Computed values

When a Sr-on-C substitution in 3C-SiC (charge +4, no free-carrier scattering, 1e20 defects/cm³) is calculated with HSE06 (partly with r2SCAN force constants) + T-matrix and Boltzmann transport (remark: the same calculation in r2SCAN missed its lab check on dopants that give free carriers; the defect's scattering is probably a little low; from a small supercell, whose images affect the defect strongly; rough, as an atom is too loosely held to be harmonic), the lattice thermal conductivity at 300 K (with only the defect's force-constant change) is 187 W/(m K).